Simulation summary

| compound | space group | theory | compression modulus [GPa] |
|---|---|---|---|
| MgPd₂Cu | No. 225 | HSE06 | 123 |
| NaLaIn2Br6 | R3 | PBEsol | 15 |
| PtAg₃Zn₄ | No. 123 | SevenNet-l3i5 (machine-learned potential) | 103 |
| Sr₂GaGe | No. 38 | PET-MAD-S 1.6 (machine-learned potential) | 38 |
| In₂GaAsSb₂ | No. 44 | PET-MAD-S 1.6 (machine-learned potential) | 48 |
| MgZn₅S₄Se₂ | No. 156 | PBEsol | 69 |
| PtPdZn | I4mm | PBEsol | 205 |
| ordered Ga₀.₇₅Al₀.₂₅As₀.₅Sb₀.₅ | No. 160 | MACE-MPA-0 (machine-learned potential) | 52 |
| Al₄TeSeS₂Br₄ | No. 1 | MACE-MPA-0+D3(BJ) (machine-learned potential) | 15 |
| Sr₂Cu₂Zn | No. 71 | PET-OMAD-S (machine-learned potential) | 29 |
| ZrSnPtS₆ | No. 156 | optPBE-vdW | 35 |
| MoRu2Al | P4/mmm | PBEsol | 264 |